Calculations on nitrogen on a lattice site in c-silicon (charge 0, spin 1/2, about C3v symmetry, nucleus: Si with 3 Si at 2.32 Å, with the most spin) with HSE06 (remark: the isotropic part lacks core polarization) yield an A_iso(²⁹Si) of -227 MHz and a b(²⁹Si) (A∥ = a + 2b) of -60.6 MHz.